{"formula": "N dangling bond (backed by three Ga) with added H near the interface of SiO2 on GaN(1-100)", "case": "GaN side of interface 2, d = 0.9 Å", "xc": "hybrid DFT (HSE06)", "remark": "one site in one model; a lower structure may be missing; not checked against measurements", "binding energy (positive if bound) relative to interstitial H 5.7 Å into the GaN (Fermi level at the VBM of GaN) [eV]": 2.09, "binding energy (positive if bound) relative to interstitial H 5.7 Å into the GaN (Fermi level at mid-gap of GaN) [eV]": 3.55, "binding energy (positive if bound) relative to interstitial H 5.7 Å into the GaN (Fermi level at the CBM of GaN) [eV]": 2.67}